GGA-PBEsol run on tetragonal V₅MnSi₂ [P4̄m2], neutral vanadium vacancy (site 2 of 2), vs. pure elements, 32 atoms/cell finished: formation enthalpy = 3.0 eV
GGA-PBEsol run on tetragonal InGa₂AlSb₄ [I4̄2m], neutral In-on-Al antisite defect, vs. pure elements, 32 atoms/cell finished: formation enthalpy = 0.2 eV